crystal & symmetry & case & functional & remark & result \\
\hline
ordered Sc₀.₅Al₀.₅N & #187 & - & LDA & - & lattice constant a 3.495 Å; lattice constant c 4.303 Å; density 3.646 g/cm³; mean distance to the nearest neighbour 2.018 Å; shortest distance between two atoms 2.018 Å \\
(0001) corundum-type V₂O₃ surface & - & 9.6 Å thin film & AM05 & doubtful: it includes the strain energy of another functional's geometry & surface energy 1.7 J/m2 \\